rock-salt NbC in Fm-3m, +1.5% biaxial strain in the (001) plane; DFT (PBEsol); density of states within about 0.2 eV of the Fermi level 0.381 states/eV per atom; mean Fermi velocity 7.875 10⁵ m/s
ThIr₂Si₂ in P4/nmm, biaxially strained by +3% in the (001) plane; r2SCAN meta-GGA; density of states within about 0.2 eV of the Fermi level 0.459 states/eV per atom; energy relative to the unstrained cell 26.80 meV/atom; mean in-plane stress, positive in tension 8.221 GPa
TiNbAlC in P6̄m2; r2SCAN meta-GGA; density of states within about 0.2 eV of the Fermi level 0.326 states/eV per atom
Ta₂TiVC₄ in C2/m; optB86b-vdW; density of states within about 0.2 eV of the Fermi level 0.418 states/eV per atom
Ba2TiMoO6 in P4/mmm; DFT (PBE); density of states within about 0.2 eV of the Fermi level 0.272 states/eV per atom
YTaSe₂Te₂ in P6̄m2; r2SCAN+SOC; density of states within about 0.2 eV of the Fermi level 0.770 states/eV per atom
CuS in P4₂/mmc, P = 20 GPa; DFT-LDA (remark: doubtful); density of states within about 0.2 eV of the Fermi level 0.349 states/eV per atom
In₄AlPSb₄ in P4mm, P = 2 GPa; RPBE; density of states within about 0.2 eV of the Fermi level 0.422 states/eV per atom
ω-Ta; r2SCAN meta-GGA; density of states within about 0.2 eV of the Fermi level 1.019 states/eV per atom; mean Fermi velocity 4.575 10⁵ m/s
In₂AlP₂As in P3̄m1; DFT (PBE); density of states within about 0.2 eV of the Fermi level 0.423 states/eV per atom
Ga3AlAs2Bi2 in Pm; r2SCAN meta-GGA; density of states within about 0.2 eV of the Fermi level 0.063 states/eV per atom
AuCu₄ in R3̄m; DFT (PBEsol); density of states within about 0.2 eV of the Fermi level 0.307 states/eV per atom